We ran r²SCAN on Cd3Zn2STe4 (Cm) ((010) in-plane biaxial strain of -2.4%) (remark: without LO-TO splitting) and found that its highest-frequency Γ mode without LO–TO splitting is 298 cm-1.
We ran HSE on TiNb5W2Al4 (I4mm) ([110]–[001] shear strain: +3.6%) and found that its theoretical bandgap is 0.00 eV.